When Ag (Fm-3m) is measured, the density is 10.5 g/cm³ (bulk) and a = 4.086 Å (fcc, 298 K). At the GGA-PBEsol level, 3C-Ag shows a density of 10.77 g cm⁻³, an average distance from each atom to its closest neighbor of 2.866 Å, a unit-cell parameter a of 4.052 Å and an average Ag-site bond length (12 nearest neighbors) of 2.866 Å.

According to r2SCAN meta-GGA, Lu2Co3NiSi4 (space group No. 72) (ordered Ibam structure with 25% unlike-atom pairs) has a density of 8.299 g cm⁻³, an average distance from each atom to its closest neighbor of 2.380 Å, a unit-cell parameter a of 9.617 Å, a unit-cell parameter b of 10.74 Å and a lattice parameter c of 5.405 Å.

At the GGA-PBEsol level, Fe2Co2In (space group No. 166) shows a density of 9.165 g cm⁻³, an average distance from each atom to its closest neighbor of 2.438 Å, a unit-cell parameter a of 4.088 Å, a lattice parameter c of 12.94 Å and an average In-site bond length (14 nearest neighbors) of 2.710 Å.

At the r2SCAN meta-GGA level, Rh2Al2Sn (space group No. 164) shows a density of 7.515 g cm⁻³, an average distance from each atom to its closest neighbor of 2.499 Å, a unit-cell parameter a of 4.334 Å, a lattice parameter c of 5.142 Å and an average Al-site bond length (11 nearest neighbors) of 2.841 Å.

At the HSE06 hybrid DFT level, PbSnZn2Te4 (space group P3m1) shows a density of 5.512 g cm⁻³, an average distance from each atom to its closest neighbor of 2.803 Å, a unit-cell parameter a of 4.375 Å, a lattice parameter c of 17.58 Å and an average Sn-site bond length (4 nearest neighbors) of 3.123 Å.

At the r2SCAN meta-GGA level, Pb2Ti2O5 (space group P4/mmm) shows a density of 7.836 g cm⁻³, an average distance from each atom to its closest neighbor of 2.134 Å, a unit-cell parameter a of 3.878 Å, a lattice parameter c of 8.318 Å and a mean first-shell distance at the Pb site of 2.823 Å.

At the r2SCAN meta-GGA level, ZrNbO4 (space group No. 119) shows a density of 4.985 g cm⁻³, an average distance from each atom to its closest neighbor of 2.054 Å, a unit-cell parameter a of 3.996 Å, a lattice parameter c of 10.35 Å and an average Zr-site bond length (6 nearest neighbors) of 2.098 Å.

According to rev-vdW-DF2, SnTaVS6 (space group P-31m) (remark: not the ground state) has a density of 4.890 g cm⁻³, an average distance from each atom to its closest neighbor of 2.454 Å, a unit-cell parameter a of 6.209 Å and a lattice parameter c of 11.04 Å.

At the r2SCAN+D3(BJ) level, GaSb3S3Te3 (space group No. 6) shows a density of 5.523 g cm⁻³, an average distance from each atom to its closest neighbor of 2.689 Å, a unit-cell parameter a of 6.966 Å, a unit-cell parameter b of 3.937 Å, a lattice parameter c of 10.29 Å and a β (conventional cell) of 103.0 degrees.

At the GGA-PBEsol level, ScSF (space group No. 194) shows a density of 3.751 g cm⁻³, an average distance from each atom to its closest neighbor of 2.342 Å, a unit-cell parameter a of 3.664 Å, a lattice parameter c of 7.313 Å and an average Sc-site bond length (3 nearest neighbors) of 2.115 Å.

According to r2SCAN meta-GGA, KCuZnO2 (space group No. 12) has a density of 4.354 g cm⁻³, an average distance from each atom to its closest neighbor of 2.069 Å, a unit-cell parameter a of 12.64 Å, a unit-cell parameter b of 3.209 Å, a lattice parameter c of 7.796 Å and a β (conventional cell) of 105.3 degrees.

At the r2SCAN meta-GGA level, Li2HfSSe2 (space group No. 12) shows a density of 5.072 g cm⁻³, an average distance from each atom to its closest neighbor of 2.523 Å, a unit-cell parameter a of 20.65 Å, a unit-cell parameter b of 3.732 Å, a lattice parameter c of 6.513 Å and a β (conventional cell) of 93.97 degrees.

At the r2SCAN meta-GGA level, Cr5Si (space group P-3m1) shows a density of 7.106 g cm⁻³, an average distance from each atom to its closest neighbor of 2.421 Å, a unit-cell parameter a of 3.988 Å, a lattice parameter c of 4.887 Å and an average Cr-site bond length (8 nearest neighbors) of 2.441 Å.

According to HSE06 hybrid DFT, Rb5CuBiAs (space group No. 160) has a density of 4.101 g cm⁻³, an average distance from each atom to its closest neighbor of 3.189 Å, a unit-cell parameter a of 6.165 Å, a lattice parameter c of 28.59 Å and a mean first-shell distance at the As site of 2.304 Å.

At the rev-vdW-DF2 level, CdV2S6 (space group No. 12) shows a density of 3.984 g cm⁻³, an average distance from each atom to its closest neighbor of 2.344 Å, a unit-cell parameter a of 12.48 Å, a unit-cell parameter b of 3.277 Å, a lattice parameter c of 8.409 Å and a β (conventional cell) of 99.75 degrees.

At the r2SCAN meta-GGA level, Mn5Pd (space group No. 189) shows a density of 9.484 g cm⁻³, an average distance from each atom to its closest neighbor of 2.460 Å, a unit-cell parameter a of 4.401 Å, a lattice parameter c of 3.977 Å and an average Pd-site bond length (12 nearest neighbors) of 2.531 Å.